DFT results

When NaO4Cl (P4_2/nmc, No. 137) is calculated with PBEsol (remark: without LO-TO splitting), the highest Γ-point phonon frequency is 1107 1/cm. When C4H3N3 (Pc, No. 7) (pressure: 3 GPa) is calculated with PET-OMat-S+D3(BJ) (machine-learned potential) (remark: without LO-TO splitting), the highest Γ-point phonon frequency is 3209 1/cm. We ran EAM (force field) on the Mg-Pd compound Mg2Pd (Fm-3m, No. 225) (remark: without LO-TO splitting) and found that its highest Γ-point phonon frequency is 227 1/cm. We ran LDA on V4N (vanadium nitride) (Pm-3m, No. 221) (remark: without LO-TO splitting) and found that its highest Γ-point phonon frequency is 752 1/cm. We ran PBEsol on Sr2SiCN4 (C2/m, No. 12) ((001) in-plane biaxial strain of -0.8%) (remark: without LO-TO splitting) and found that its highest Γ-point phonon frequency is 2014 1/cm. We ran HSE06 on SrScAg2Ga2 (P-3m1) (remark: without LO-TO splitting) and found that its highest Γ-point phonon frequency is 208 1/cm. When PbB2S4 (I422) is calculated with r2SCAN (remark: without LO-TO splitting), the highest Γ-point phonon frequency is 780 1/cm. When the Pt-Ag-Au compound PtAg2Au2 (Cm, No. 8) is calculated with PET-OMAD-S (machine-learned potential) (remark: without LO-TO splitting), the highest Γ-point phonon frequency is 162 1/cm.